{"compound": "the reaction CH3CH* → CH2CH* + H* on Si-terminated Mo3Si(110)", "method": "r²SCAN+rVV10//rev-vdW-DF2", "remark": "the same calculation in rev-vdW-DF2 missed its lab check", "energy barrier for the surface reaction from the adsorbed initial state [eV]": 0.56}
{"compound": "reaction Ta((CH3)3CN)(N(CH3)2)(NH2)* → Ta((CH3)3CN)(N(CH3)2)* + NH2* on N-terminated ε-TaN(10-11)", "method": "r²SCAN+rVV10//rev-vdW-DF2", "remark": "the same calculation in rev-vdW-DF2 missed its lab check", "energy barrier for the surface reaction from the adsorbed initial state [eV]": 1.04}